{"formula": "diamond (carbon)", "case": "H interstitial defect neighboring S at a substitutional site (H_i–S_C), spin magnetic moments of 1 and 0 μB in charge states 0 and -1, respectively", "xc": "HISS", "remark": "such barriers missed their lab check, and real ones can be far lower", "classical barrier to electron trapping by the defect in charge state 0, from configuration-coordinate curves [eV]": 0.03, "Marcus barrier for electron capture in charge state 0 [eV]": 0.03}
{"formula": "w-aluminum nitride", "case": "Cr atom occupying an Al lattice site (Cr_Al), spin magnetic moments of 3 and 4 μB in charge states 0 and -1, respectively", "xc": "DD-r²SCAN", "remark": "such barriers missed their lab check, and real ones can be far lower", "classical barrier to electron trapping by the defect in charge state 0, from configuration-coordinate curves [eV]": 0.98, "Marcus barrier for electron capture in charge state 0 [eV]": 0.87}
{"formula": "zinc-blende AlAs", "sg": "F-43m", "case": "vacancy of As, net spin 0 μB at charge +1 and 1 μB at charge 0", "xc": "HISS", "remark": "one charge is never the lowest (negative U); the carrier changes its orbital on the way; from an extrapolated curve; such barriers missed their lab check, and real ones can be far lower", "classical barrier to electron trapping by the defect in charge state +1, from configuration-coordinate curves [eV]": 0.01, "ΔEb for hole capture, q = 0 (classical, from potential energy curves along the configuration coordinate) [eV]": 0.53}
{"formula": "rhombohedral lanthanum aluminum oxide", "case": "Fe atom occupying an Al lattice site (Fe_Al), spin magnetic moments of 5 and 4 μB in charge states 0 and -1, respectively", "xc": "HISS", "remark": "from an extrapolated curve; such barriers missed their lab check, and real ones can be far lower", "classical barrier to electron trapping by the defect in charge state 0, from configuration-coordinate curves [eV]": 0.27}
{"formula": "ceria (CeO2)", "sg": "Fm-3m", "case": "Sc on Ce's site, net spin 1 μB at charge 0 and 0 μB at charge -1", "xc": "HISS", "remark": "the carrier changes its orbital on the way; from an extrapolated curve; such barriers missed their lab check, and real ones can be far lower", "ΔEb for hole capture, q = -1 (classical, from potential energy curves along the configuration coordinate) [eV]": 0.00}
{"formula": "β-silicon nitride", "case": "N vacancy neighboring a C atom occupying a N lattice site (V_N–C_N), on N bonded to 3 Si at 1.74 Å on average and N bonded to 3 Si at 1.74 Å on average, magnetization 1 μB per cell at charge -1 and 0 μB per cell at charge -2, not the lowest-energy form at charge -1", "xc": "r2SCAN meta-GGA", "remark": "the pair isn't bound at some charges; such barriers missed their lab check, and real ones can be far lower", "classical barrier to electron trapping by the defect in charge state -1, from configuration-coordinate curves [eV]": 0.31, "Marcus barrier for electron capture in charge state -1 [eV]": 0.31, "Marcus hole-capture barrier, q = -2 [eV]": 1.15}
{"formula": "alpha-gallium(III) nitride", "case": "Ga vacancy neighboring a Mg atom occupying a Ga lattice site (V_Ga–Mg_Ga), N↑ − N↓ equivalent to 0 μB at q = 0 and 1 μB at q = -1, higher-lying local minimum at q = -1", "xc": "DD-r²SCAN", "remark": "a lower electronic state was found; such barriers missed their lab check, and real ones can be far lower", "classical barrier to electron trapping by the defect in charge state 0, from configuration-coordinate curves [eV]": 0.11, "Marcus barrier for electron capture in charge state 0 [eV]": 0.09, "ΔEb for hole capture, q = -1 (classical, from potential energy curves along the configuration coordinate) [eV]": 0.40, "Marcus hole-capture barrier, q = -1 [eV]": 0.22}
{"formula": "bixbyite In2O3", "sg": "Ia-3", "case": "Sn on In's site next to a vacancy of In, on the In site with 6 O neighbours at a mean 2.18 Å and the In site with 6 O neighbours at a mean 2.19 Å, net spin 2 μB at charge +2 and 1 μB at charge +1", "xc": "r2SCAN meta-GGA", "remark": "one charge would lose its carrier to a band; from an extrapolated curve; such barriers missed their lab check, and real ones can be far lower", "classical barrier to electron trapping by the defect in charge state +2, from configuration-coordinate curves [eV]": 0.38, "Marcus barrier for electron capture in charge state +2 [eV]": 0.70}
{"formula": "monoclinic hafnium dioxide", "case": "H interstitial defect neighboring a Sn atom occupying a Hf lattice site (H_i–Sn_Hf), spin magnetic moments of 1 and 0 μB in charge states -2 and -3, respectively", "xc": "HISS", "remark": "one charge is never the lowest (negative U); the pair isn't bound at some charges; such barriers missed their lab check, and real ones can be far lower", "classical barrier to electron trapping by the defect in charge state -2, from configuration-coordinate curves [eV]": 0.01, "Marcus barrier for electron capture in charge state -2 [eV]": 0.01}
{"formula": "InGaZnO4 (IGZO)", "sg": "P2/m, #10", "case": "Ga vacancy neighboring a Hf atom occupying an In lattice site (V_Ga–Hf_In), cation-ordered model, 6-fold O-coordinated In site, mean neighbour distance 2.19 Å, spin moment 2 μB at charge 0 and 1 μB at charge -1", "xc": "r2SCAN meta-GGA", "remark": "one charge is never the lowest (negative U); from an extrapolated curve; such barriers missed their lab check, and real ones can be far lower", "classical barrier to electron trapping by the defect in charge state 0, from configuration-coordinate curves [eV]": 0.60}
{"formula": "4H-silicon carbide", "case": "Si vacancy neighboring an As atom occupying a Si lattice site (V_Si–As_Si), hexagonal and quasi-cubic Si sites, net spin 3 μB at charge 0 and 2 μB at charge -1, metastable configuration at charge -1", "xc": "r2SCAN meta-GGA", "remark": "the same atoms are lower as another defect; the spin is unsure; from an extrapolated curve; such barriers missed their lab check, and real ones can be far lower", "classical barrier to electron trapping by the defect in charge state 0, from configuration-coordinate curves [eV]": 0.89}
{"formula": "monoclinic ZrO2", "sg": "P21/c", "case": "As on Zr's site, net spin 1 μB at charge 0 and 0 μB at charge -1", "xc": "r2SCAN meta-GGA", "remark": "one charge is never the lowest (negative U); the host also self-traps holes; from an extrapolated curve; such barriers missed their lab check, and real ones can be far lower", "ΔEb for hole capture, q = -1 (classical, from potential energy curves along the configuration coordinate) [eV]": 0.05}
{"formula": "wurtzite ZnO", "sg": "P63mc", "case": "Tc on Zn's site, net spin 3 μB at charge +2 and 4 μB at charge +1, in a metastable form at charge +2", "xc": "DD-r²SCAN", "remark": "from an extrapolated curve; such barriers missed their lab check, and real ones can be far lower", "ΔEb for hole capture, q = +1 (classical, from potential energy curves along the configuration coordinate) [eV]": 0.27}
{"formula": "hexagonal La2O3", "sg": "P-3m1", "case": "Sb on La's site, net spin 0 μB at charge 0 and 1 μB at charge -1", "xc": "DD-r²SCAN", "remark": "one charge is never the lowest (negative U); the host also self-traps holes; such barriers missed their lab check, and real ones can be far lower", "ΔEb for hole capture, q = -1 (classical, from potential energy curves along the configuration coordinate) [eV]": 2.25}
{"formula": "alpha-aluminium oxide", "sg": "R-3c, #167", "case": "Ag atom occupying an Al lattice site (Ag_Al), spin magnetic moments of 1 and 0 μB in charge states -1 and -2, respectively", "xc": "HISS", "remark": "such barriers missed their lab check, and real ones can be far lower", "classical barrier to electron trapping by the defect in charge state -1, from configuration-coordinate curves [eV]": 2.49, "Marcus barrier for electron capture in charge state -1 [eV]": 1.97, "Marcus hole-capture barrier, q = -2 [eV]": 1.09}
{"formula": "Si2N2O (disilicon dinitride oxide)", "sg": "Cmc21, #36", "case": "Cr atom occupying a Si lattice site (Cr_Si), spin magnetic moments of 3 and 4 μB in charge states -3 and -4, respectively", "xc": "HSE06 hybrid DFT", "remark": "one charge is never the lowest (negative U); the same atoms are lower as another defect; the spin is unsure; an unsure charge correction; such barriers missed their lab check, and real ones can be far lower", "classical barrier to electron trapping by the defect in charge state -3, from configuration-coordinate curves [eV]": 0.04, "Marcus barrier for electron capture in charge state -3 [eV]": 0.05}
{"formula": "zinc-blende GaAs", "sg": "F-43m", "case": "Os on Ga's site, net spin 0 μB at charge +1 and 1 μB at charge 0", "xc": "DD-r²SCAN", "remark": "from an extrapolated curve; such barriers missed their lab check, and real ones can be far lower", "classical barrier to electron trapping by the defect in charge state +1, from configuration-coordinate curves [eV]": 0.33}
{"formula": "diamond cubic silicon", "sg": "Fd-3m, #227", "case": "Si interstitial (Si_i), spin magnetic moments of 0 and 1 μB in charge states 0 and -1, respectively", "xc": "r2SCAN meta-GGA", "remark": "one charge would lose its carrier to a band; such barriers missed their lab check, and real ones can be far lower", "classical barrier to electron trapping by the defect in charge state 0, from configuration-coordinate curves [eV]": 0.02, "Marcus barrier for electron capture in charge state 0 [eV]": 0.02}
{"formula": "rutile titania", "sg": "P42/mnm, #136", "case": "Mn atom occupying a Ti lattice site (Mn_Ti), spin magnetic moments of 4 and 3 μB in charge states +1 and 0, respectively", "xc": "DD-r²SCAN", "remark": "the same atoms are lower as another defect; depends on the cell's size; such barriers missed their lab check, and real ones can be far lower", "classical barrier to electron trapping by the defect in charge state +1, from configuration-coordinate curves [eV]": 1.28}
{"formula": "zinc-blende gallium(III) phosphide", "sg": "F-43m, #216", "case": "Nb atom occupying a Ga lattice site (Nb_Ga), spin magnetic moments of 2 and 1 μB in charge states 0 and -1, respectively", "xc": "HISS", "remark": "the spin is unsure; such barriers missed their lab check, and real ones can be far lower", "classical barrier to electron trapping by the defect in charge state 0, from configuration-coordinate curves [eV]": 0.00, "Marcus barrier for electron capture in charge state 0 [eV]": 0.00}
{"formula": "beta-Ga2O3", "sg": "C2/m", "case": "N on O's site next to a vacancy of O, on the O site with 3 Ga neighbours at a mean 1.91 Å and the O site with 4 Ga neighbours at a mean 2.01 Å, net spin 0 μB at charge +1 and 1 μB at charge 0, in a metastable form at charge +1", "xc": "HSE06 hybrid DFT", "remark": "one charge is never the lowest (negative U); one vibration describes it poorly; from an extrapolated curve; such barriers missed their lab check, and real ones can be far lower", "classical barrier to electron trapping by the defect in charge state +1, from configuration-coordinate curves [eV]": 0.39, "Marcus barrier for electron capture in charge state +1 [eV]": 0.25}
{"formula": "HfZrO4 (HZO)", "sg": "Pc, #7", "case": "C atom occupying an O lattice site (C_O), O site, 2 Hf + 2 Zr neighbours at a mean 2.19 Å, net moment 0 μB at charge +2 and 1 μB at charge +1, metastable form at charge +1", "xc": "DD-r²SCAN", "remark": "it has rearranged away from the named sites; one charge is never the lowest (negative U); from an extrapolated curve; such barriers missed their lab check, and real ones can be far lower", "classical barrier to electron trapping by the defect in charge state +2, from configuration-coordinate curves [eV]": 0.08}
{"formula": "alpha-quartz germanium oxide", "case": "Ge vacancy (V_Ge), spin magnetic moments of 1 and 0 μB in charge states -3 and -4, respectively", "xc": "DD-r²SCAN", "remark": "one charge is never the lowest (negative U); an unsure charge correction; one vibration describes it poorly; such barriers missed their lab check, and real ones can be far lower", "classical barrier to electron trapping by the defect in charge state -3, from configuration-coordinate curves [eV]": 0.13, "Marcus barrier for electron capture in charge state -3 [eV]": 0.00, "Marcus hole-capture barrier, q = -4 [eV]": 1.48}
{"formula": "hafnon (hafnium orthosilicate)", "case": "N atom occupying an O lattice site (N_O), N↑ − N↓ equivalent to 1 μB at q = +2 and 0 μB at q = +1, higher-lying local minimum at q = +2", "xc": "DD-r²SCAN", "remark": "one charge is never the lowest (negative U); the same atoms are lower as another defect; the spin is unsure; from an extrapolated curve; such barriers missed their lab check, and real ones can be far lower", "ΔEb for hole capture, q = +1 (classical, from potential energy curves along the configuration coordinate) [eV]": 0.01}